Computed values

According to DFT-r2SCAN, the Ca₂CdBi₂ (1 0 0) surface [Cmc2₁, no. 36] (7.1 Å slab) has an ionisation energy of 4.17 eV.
At the HSE06+D3(BJ) level, a freestanding sheet of W₃Mo₂S₇Se₃ [Cm, no. 8] (1 monolayer) (remark: doubtful) shows an ionisation energy of 5.77 eV.